Calculated properties

* (101) surface of α-cristobalite SiO2 with a single-silanol density of 4.9 nm⁻², O atom (in H5HfO3Si; bonded to H and Hf; accepting an H bond from O; one of 2 alike) of the adsorbed product of the step Hf-O-H* + SiH3(NiPr2) → Hf-O-SiH3* + HNiPr2 (earlier: HfCl4 binds at O-H and loses Cl as HCl, then H2O replaces the grafted group's Cl with OH, releasing HCl (three times)), adsorbate coverage of 0.61 per nm²: r²SCAN on r²SCAN+rVV10 geometries (remark: the product may have lower forms) Bader atomic charge q(O) in the electronic ground state -1.30 e, Bader charge of O with the core hole (hole charge included) -0.92 e, screening electrons gained by the adsorbate with the core hole (Bader count, which overstates charge transfer) 0.16, range (max − min) of O 1s shifts over like atoms in the initial-state approximation 0.07 eV